First-principles data

Compound	Symmetry	Theory	Result	expt.
ordered Cd<sub>0.6</sub>Zn<sub>0.4</sub>Se<sub>0.2</sub>Te<sub>0.5</sub>S<sub>0.3</sub>	Pm, no. 6	Stillinger-Weber (force field)	G<sub>Hill</sub> 27.28 GPa; Young's modulus (Voigt–Reuss–Hill average) 71.00 GPa; max. Γ phonon freq. (computed cell) 407.3 cm⁻¹; enthalpy of mixing ΔH<sub>mix</sub> from the R3m end members Cd<sub>3</sub>Zn<sub>2</sub>SeTe<sub>4</sub> and Cd<sub>3</sub>Zn<sub>2</sub>SeS<sub>4</sub> 28.91 meV atom⁻¹; ν<sub>VRH</sub> 0.301; polycrystalline P-wave velocity 4.165 km/s	-
intermetallic SrMgAgZn	R3m, no. 160	PET-MAD-S 1.6 (machine-learned potential)	G<sub>Hill</sub> 17.45 GPa; Young's modulus (Voigt–Reuss–Hill average) 45.09 GPa; elastic modulus C<sub>11</sub> 73.54 GPa; elastic modulus C<sub>12</sub> 34.16 GPa; elastic modulus C<sub>13</sub> 16.36 GPa; elastic modulus C<sub>33</sub> 53.81 GPa	-
Sr<sub>2</sub>SeBr<sub>2</sub>	R-3m, no. 166	PET-OMat-S+D3(BJ) (machine-learned potential)	G<sub>Hill</sub> 11.49 GPa; Young's modulus (Voigt–Reuss–Hill average) 29.08 GPa; elastic modulus C<sub>11</sub> 48.83 GPa; elastic modulus C<sub>12</sub> 13.51 GPa; elastic modulus C<sub>13</sub> 12.60 GPa; elastic modulus C<sub>33</sub> 22.95 GPa	-
intermetallic MgYSc<sub>2</sub>Zn<sub>4</sub>	R-3m, no. 166	PET-OMat-S (machine-learned potential)	G<sub>Hill</sub> 33.47 GPa; Young's modulus (Voigt–Reuss–Hill average) 85.36 GPa; elastic modulus C<sub>11</sub> 120.1 GPa; elastic modulus C<sub>12</sub> 34.69 GPa; elastic modulus C<sub>13</sub> 39.48 GPa; elastic modulus C<sub>33</sub> 103.2 GPa	-
ordered Rh<sub>3</sub>Mg<sub>2</sub>In<sub>0.5</sub>Ga<sub>0.5</sub>	I4/mmm, no. 139	PET-MAD-S 1.6 (machine-learned potential)	G<sub>Hill</sub> 76.94 GPa; Young's modulus (Voigt–Reuss–Hill average) 192.8 GPa; max. Γ phonon freq. (computed cell) 331.4 cm⁻¹; enthalpy of mixing ΔH<sub>mix</sub> from the P4/mmm end members Rh<sub>3</sub>Mg<sub>2</sub>In and Rh<sub>3</sub>Mg<sub>2</sub>Ga 18.40 meV atom⁻¹; ν<sub>VRH</sub> 0.253; polycrystalline P-wave velocity 5.256 km/s	-
intermetallic AgCu<sub>4</sub>Al<sub>2</sub>	I4/mmm, no. 139	PET-OMat-S (machine-learned potential)	G<sub>Hill</sub> 37.13 GPa; Young's modulus (Voigt–Reuss–Hill average) 100.8 GPa; elastic modulus C<sub>11</sub> 129.5 GPa; elastic modulus C<sub>12</sub> 116.0 GPa; elastic modulus C<sub>13</sub> 107.1 GPa; elastic modulus C<sub>33</sub> 142.4 GPa	-
YFeIrSi2	I-4m2	SevenNet-l3i5 (machine-learned potential)	G<sub>Hill</sub> 64.35 GPa; Young's modulus (Voigt–Reuss–Hill average) 170.0 GPa; elastic modulus C<sub>11</sub> 236.1 GPa; elastic modulus C<sub>12</sub> 116.1 GPa; elastic modulus C<sub>13</sub> 119.9 GPa; elastic modulus C<sub>33</sub> 243.1 GPa	-
A15 PtTi<sub>3</sub>	-	MACE-MPA-0 (machine-learned potential)	G<sub>Hill</sub> 69.65 GPa; Young's modulus (Voigt–Reuss–Hill average) 185.9 GPa; elastic modulus C<sub>11</sub> 263.2 GPa; elastic modulus C<sub>12</sub> 148.8 GPa; elastic modulus C<sub>44</sub> 79.44 GPa; ν<sub>VRH</sub> 0.334	-
ordered Al<sub>2</sub>Se<sub>1.5</sub>S<sub>1.5</sub>	Cm, no. 8	PET-OMat-S+D3(BJ) (machine-learned potential)	G<sub>Hill</sub> 21.77 GPa; Young's modulus (Voigt–Reuss–Hill average) 54.92 GPa; max. Γ phonon freq. (computed cell) 482.2 cm⁻¹; enthalpy of mixing ΔH<sub>mix</sub> from the Cmc21 end members Al<sub>2</sub>S<sub>3</sub> and Al<sub>2</sub>Se<sub>3</sub> 13.80 meV atom⁻¹; ν<sub>VRH</sub> 0.261	-
Ni2Cu3Al2In3	Cm	MACE-MPA-0 (machine-learned potential)	G<sub>Hill</sub> 42.87 GPa; Young's modulus (Voigt–Reuss–Hill average) 112.0 GPa; max. Γ phonon freq. (computed cell) 330.0 cm⁻¹; enthalpy of mixing ΔH<sub>mix</sub> from the Cm end members Ni<sub>2</sub>Cu<sub>3</sub>Al<sub>5</sub> and Ni<sub>2</sub>Cu<sub>3</sub>In<sub>5</sub> 29.67 meV atom⁻¹; ν<sub>VRH</sub> 0.306; polycrystalline P-wave velocity 4.529 km/s	-
cesium silver gold fluoride (Cs<sub>2</sub>AgAuF<sub>6</sub>)	I4/mmm, no. 139	SevenNet-l3i5+D3(BJ) (machine-learned potential)	G<sub>Hill</sub> 9.04 GPa; Young's modulus (Voigt–Reuss–Hill average) 23.50 GPa; elastic modulus C<sub>11</sub> 34.95 GPa; elastic modulus C<sub>12</sub> 18.43 GPa; elastic modulus C<sub>13</sub> 12.56 GPa; elastic modulus C<sub>33</sub> 24.47 GPa	-
rubidium thorium lead sulfide (Rb<sub>2</sub>ThPbS<sub>4</sub>)	P2/m, no. 10	DFT (PBEsol)	G<sub>Hill</sub> 21.89 GPa; Young's modulus (Voigt–Reuss–Hill average) 55.51 GPa; ν<sub>VRH</sub> 0.268	-
Zr<sub>2</sub>HfS<sub>3</sub>Se<sub>3</sub>	Cm, no. 8	PET-OMat-S+D3(BJ) (machine-learned potential)	G<sub>Hill</sub> 27.70 GPa; Young's modulus (Voigt–Reuss–Hill average) 67.87 GPa; ν<sub>VRH</sub> 0.225	-
AgCd2AlTe4	I-42m	PET-MAD-S 1.6+D3(BJ) (machine-learned potential)	G<sub>Hill</sub> 13.63 GPa; Young's modulus (Voigt–Reuss–Hill average) 37.07 GPa; elastic modulus C<sub>11</sub> 54.83 GPa; elastic modulus C<sub>12</sub> 38.98 GPa; elastic modulus C<sub>13</sub> 38.67 GPa; elastic modulus C<sub>33</sub> 53.39 GPa	-
calcium yttrium oxide (CaY<sub>2</sub>O<sub>4</sub>)	Cmcm, no. 63	DFT (PBEsol)	G<sub>Hill</sub> 51.07 GPa; Young's modulus (Voigt–Reuss–Hill average) 135.3 GPa; ν<sub>VRH</sub> 0.325; polycrystalline P-wave velocity 6.388 km/s; polycrystalline transverse sound velocity 3.253 km/s; Debye temperature from elastic wave velocities 451.8 K	-
Pb<sub>7</sub>S<sub>6</sub>Te	R-3m, no. 166	DFT-LDA	G<sub>Hill</sub> 36.18 GPa; Young's modulus (Voigt–Reuss–Hill average) 90.98 GPa; elastic modulus C<sub>11</sub> 108.7 GPa; elastic modulus C<sub>12</sub> 31.94 GPa	-
Ti3NbRu4	P4/mmm	PET-MAD-S 1.6 (machine-learned potential)	G<sub>Hill</sub> 90.18 GPa; Young's modulus (Voigt–Reuss–Hill average) 228.8 GPa; elastic modulus C<sub>11</sub> 328.5 GPa; elastic modulus C<sub>12</sub> 59.40 GPa; elastic modulus C<sub>13</sub> 94.16 GPa; elastic modulus C<sub>33</sub> 334.3 GPa	-
Lu<sub>2</sub>C<sub>3</sub>N<sub>6</sub>	R32, no. 155	HSE06 hybrid DFT	G<sub>Hill</sub> 28.65 GPa; Young's modulus (Voigt–Reuss–Hill average) 77.85 GPa; elastic modulus C<sub>11</sub> 97.25 GPa; elastic modulus C<sub>12</sub> 62.61 GPa; elastic modulus C<sub>13</sub> 81.39 GPa; elastic modulus C<sub>33</sub> 289.8 GPa	-
ordered SnHf<sub>0.25</sub>Zr<sub>0.75</sub>S<sub>3</sub>	Pm, no. 6	PET-OMAD-S (machine-learned potential)	G<sub>Hill</sub> 18.58 GPa; Young's modulus (Voigt–Reuss–Hill average) 46.08 GPa; max. Γ phonon freq. (computed cell) 327.1 cm⁻¹; enthalpy of mixing ΔH<sub>mix</sub> from the Pnma end members SnZrS<sub>3</sub> and SnHfS<sub>3</sub> 0.062 meV atom⁻¹; ν<sub>VRH</sub> 0.240; polycrystalline P-wave velocity 3.391 km/s	-
intermetallic LaAg<sub>3</sub>Zn<sub>2</sub>	P6<sub>3</sub>/mmc, no. 194	PET-OMAD-S (machine-learned potential)	G<sub>Hill</sub> 16.48 GPa; Young's modulus (Voigt–Reuss–Hill average) 46.08 GPa; elastic modulus C<sub>11</sub> 107.3 GPa; elastic modulus C<sub>12</sub> 87.78 GPa; elastic modulus C<sub>13</sub> 54.85 GPa; elastic modulus C<sub>33</sub> 85.97 GPa	-
Ba3CaO4	Pm-3m	DFT-LDA	G<sub>Hill</sub> 44.60 GPa; Young's modulus (Voigt–Reuss–Hill average) 115.1 GPa; ν<sub>VRH</sub> 0.290; polycrystalline P-wave velocity 5.131 km/s; polycrystalline transverse sound velocity 2.789 km/s; Debye temperature from elastic wave velocities 349.1 K	-
NbPt4Pd2	C2/m	PET-OMAD-S (machine-learned potential)	G<sub>Hill</sub> 82.93 GPa; Young's modulus (Voigt–Reuss–Hill average) 223.4 GPa; ν<sub>VRH</sub> 0.347; polycrystalline P-wave velocity 4.544 km/s; polycrystalline transverse sound velocity 2.201 km/s; Debye temperature from elastic wave velocities 298.3 K	-
β-tritin tetranitride	-	MACE-MPA-0 (machine-learned potential)	G<sub>Hill</sub> 36.55 GPa; Young's modulus (Voigt–Reuss–Hill average) 100.2 GPa; elastic modulus C<sub>11</sub> 178.1 GPa; elastic modulus C<sub>12</sub> 103.4 GPa; elastic modulus C<sub>13</sub> 93.10 GPa; elastic modulus C<sub>33</sub> 223.8 GPa	Sn3N4 (γ, spinel, Fd-3m): shear modulus = 64 GPa (nanoindentation)
barium aluminum gallium selenide (BaAlGaSe<sub>4</sub>)	Ama2, no. 40	DFT (PBEsol)	G<sub>Hill</sub> 16.76 GPa; Young's modulus (Voigt–Reuss–Hill average) 42.48 GPa; max. Γ phonon freq. (computed cell) 386.2 cm⁻¹; enthalpy of mixing ΔH<sub>mix</sub> from the Cccm end members BaGa<sub>2</sub>Se<sub>4</sub> and BaAl<sub>2</sub>Se<sub>4</sub> 1.292 meV atom⁻¹; ν<sub>VRH</sub> 0.267; polycrystalline P-wave velocity 3.377 km/s	-
TiPt3Si6	P3m1	MACE-MPA-0 (machine-learned potential)	G<sub>Hill</sub> 38.64 GPa; Young's modulus (Voigt–Reuss–Hill average) 106.0 GPa; elastic modulus C<sub>11</sub> 160.9 GPa; elastic modulus C<sub>12</sub> 117.0 GPa; elastic modulus C<sub>13</sub> 101.9 GPa; elastic modulus C<sub>33</sub> 303.5 GPa	-
lead gold iodide (Pb<sub>2</sub>AuI<sub>7</sub>)	P-1, no. 2	DFT (PBEsol)	G<sub>Hill</sub> 7.84 GPa; Young's modulus (Voigt–Reuss–Hill average) 19.81 GPa; ν<sub>VRH</sub> 0.263; polycrystalline P-wave velocity 1.925 km/s; polycrystalline transverse sound velocity 1.092 km/s	-
Cs2NaTiCl6	Fm-3m	PET-OMat-S (machine-learned potential)	G<sub>Hill</sub> 11.01 GPa; Young's modulus (Voigt–Reuss–Hill average) 27.91 GPa; elastic modulus C<sub>11</sub> 35.56 GPa; elastic modulus C<sub>12</sub> 12.16 GPa; elastic modulus C<sub>44</sub> 10.58 GPa; ν<sub>VRH</sub> 0.267	-
intermetallic Y<sub>2</sub>VRh<sub>3</sub>	R-3m, no. 166	PET-OMAD-S (machine-learned potential)	G<sub>Hill</sub> 50.26 GPa; Young's modulus (Voigt–Reuss–Hill average) 135.2 GPa; elastic modulus C<sub>11</sub> 235.9 GPa; elastic modulus C<sub>12</sub> 80.99 GPa; elastic modulus C<sub>13</sub> 107.0 GPa; elastic modulus C<sub>33</sub> 253.3 GPa	-
Cd4SSe3	Amm2	r2SCAN meta-GGA	G<sub>Hill</sub> 15.70 GPa; Young's modulus (Voigt–Reuss–Hill average) 42.93 GPa; ν<sub>VRH</sub> 0.368; polycrystalline P-wave velocity 3.753 km/s; polycrystalline transverse sound velocity 1.717 km/s; Debye temperature from elastic wave velocities 189.7 K	-
ordered Cs<sub>1.5</sub>Rb<sub>0.5</sub>PdH<sub>4</sub>	P-4, no. 81	r2SCAN meta-GGA	G<sub>Hill</sub> 5.23 GPa; Young's modulus (Voigt–Reuss–Hill average) 13.83 GPa; enthalpy of mixing ΔH<sub>mix</sub> from the P42/mnm end members Cs<sub>2</sub>PdH<sub>4</sub> and Rb<sub>2</sub>PdH<sub>4</sub> 2.633 meV atom⁻¹; ν<sub>VRH</sub> 0.323; polycrystalline P-wave velocity 2.378 km/s; polycrystalline transverse sound velocity 1.216 km/s	-
magnesium rhodium aluminum silicide (Mg<sub>4</sub>Rh<sub>8</sub>Al<sub>3</sub>Si)	Pm-3m, no. 221	DFT (PBEsol)	G<sub>Hill</sub> 97.87 GPa; Young's modulus (Voigt–Reuss–Hill average) 248.2 GPa; max. Γ phonon freq. (computed cell) 387.6 cm⁻¹; ν<sub>VRH</sub> 0.268; polycrystalline P-wave velocity 6.253 km/s; polycrystalline transverse sound velocity 3.519 km/s	-
Mo<sub>2</sub>W<sub>2</sub>VNbTa<sub>2</sub>	Cmcm, no. 63	PET-MAD-S 1.6 (machine-learned potential)	G<sub>Hill</sub> 66.16 GPa; Young's modulus (Voigt–Reuss–Hill average) 176.7 GPa; max. Γ phonon freq. (computed cell) 233.8 cm⁻¹; enthalpy of mixing ΔH<sub>mix</sub> from the Cmmm end members TaNbWMo and TaVWMo 15.11 meV atom⁻¹; ν<sub>VRH</sub> 0.335; polycrystalline P-wave velocity 4.439 km/s	-